Simulation summary

| Compound | Space group | Theory | ρ_calc [g/cm^3] | E_compound − E_competing phases [meV per atom] | Cohesive energy of the solid [eV/atom] |
|---|---|---|---|---|---|
| Ag2NaO4Rb2 | Cmcm | DFT (r2SCAN) | 4.42 | 17 | 3.08 |